DFT results

1. Pt₃Mn in #221, at the lattice parameters of MnCo₃: PBEsol average distance from each atom to its closest neighbor 2.431 Å, mean distance d_avg of the 12 nearest atoms from the Pt site 2.431 Å
2. YSb₃Te₆, atomically thin sheet, at the lattice parameters of BiSb₃Te₆: PBEsol average distance from each atom to its closest neighbor 2.968 Å, height difference Δz between the highest and lowest atoms 7.357 Å, mean distance d_avg of the 6 nearest atoms from the Y site 3.058 Å
3. Cu₂SrSb₂ in #129, +1% (001) biaxial strain, out-of-plane dimension fixed: r2SCAN average distance from each atom to its closest neighbor 2.802 Å, smallest first-neighbour distance of strontium 3.440 Å, maximum distance from Sr to its first-shell neighbors 3.944 Å
4. HfSe₂, atomically thin sheet, biaxial strain ε∥ = +1%: PBEsol average distance from each atom to its closest neighbor 2.687 Å, height difference Δz between the highest and lowest atoms 3.329 Å, smallest first-neighbour distance of selenium 2.687 Å, maximum distance from Se to its first-shell neighbors 2.687 Å
5. GeSc₂TeS₃ in #44, +3.6% (001) biaxial strain, out-of-plane dimension fixed: LDA average distance from each atom to its closest neighbor 2.476 Å, smallest first-neighbour distance of tellurium 2.800 Å, maximum distance from Te to its first-shell neighbors 2.876 Å
6. TiBaO₃ in #221, at the lattice parameters of BaZrO₃: PBE average distance from each atom to its closest neighbor 2.293 Å, mean distance d_avg of the 6 nearest atoms from the Ti site 2.118 Å
7. VTaO₅ in #11, +2% (100) biaxial strain, out-of-plane dimension fixed: PBE average distance from each atom to its closest neighbor 1.820 Å, smallest first-neighbour distance of vanadium 1.605 Å, maximum distance from V to its first-shell neighbors 2.038 Å
8. ordered In₀.₅Al₀.₅P in #160, +2.4% uniaxial deformation along [112̄0], cell otherwise fixed: r2SCAN average distance from each atom to its closest neighbor 2.438 Å, smallest first-neighbour distance of aluminum 2.366 Å, maximum distance from Al to its first-shell neighbors 2.466 Å
9. In₃Al₃As₃Bi₂Sb in #8, at the lattice parameters of Ga₃Al₃As₃Bi₂Sb: PBE average distance from each atom to its closest neighbor 2.573 Å, mean distance d_avg of the 4 nearest atoms from the In site 2.710 Å
10. PdBi in #36, +1% (001) biaxial strain, out-of-plane dimension fixed: PBE average distance from each atom to its closest neighbor 2.910 Å, smallest first-neighbour distance of palladium 2.893 Å, maximum distance from Pd to its first-shell neighbors 3.330 Å
11. SnZrTe₄, atomically thin sheet: PBEsol average distance from each atom to its closest neighbor 2.891 Å, height difference Δz between the highest and lowest atoms 3.567 Å, a-axis lattice constant 3.910 Å, b lattice parameter 7.138 Å, mean distance d_avg of the 3 nearest atoms from the Te site 2.921 Å
12. BaZrGe2 in Pmn21, +2% uniaxial strain along [010], other dimensions held: LDA average distance from each atom to its closest neighbor 2.771 Å, smallest first-neighbour distance of germanium 2.604 Å, maximum distance from Ge to its first-shell neighbors 3.241 Å
13. ordered Hf₀.₅Zr₀.₅O₂ in #59, +1% uniaxial deformation along [100], cell otherwise fixed: PBE average distance from each atom to its closest neighbor 2.074 Å, smallest first-neighbour distance of hafnium 2.067 Å, maximum distance from Hf to its first-shell neighbors 2.076 Å
14. AlGaAsSb in #160, at the lattice parameters of GaAlPSb: PBE average distance from each atom to its closest neighbor 2.493 Å, mean distance d_avg of the 4 nearest atoms from the As site 2.483 Å
15. CdMgZn2Te4 in Pmm2, +4.5% uniaxial strain along [010], other dimensions held: PBE average distance from each atom to its closest neighbor 2.763 Å, smallest first-neighbour distance of cadmium 2.871 Å, maximum distance from Cd to its first-shell neighbors 2.897 Å
16. ordered Sc₀.₅Ga₀.₅N in #12, at the lattice parameters of ScInN₂: PBEsol average distance from each atom to its closest neighbor 2.123 Å, mean distance d_avg of the 6 nearest atoms from the Ga site 2.278 Å